DFT (r2SCAN) gives MgHg2Zn2Te5 (R3m) a mean electron mass of 0.07 electron masses. DFT (r2SCAN) gives ZnGeP2 (C2) a mean electron mass of 0.17 electron masses. HISS gives RbZnInAs2 (C2/m) a mean electron mass of 0.15 electron masses. WC predicts that AgAlSeS (I212121) has a mean electron mass of 0.18 electron masses.